First-principles data

Cu self-diffusion along the Σ7 (111) twist grain boundary in fcc Cu; RPBE (remark: the same calculation in r2SCAN missed its lab check); Cu vacancy formation energy: 0.63 eV; self-interstitial formation energy E_f^SIA of Cu: 2.09 eV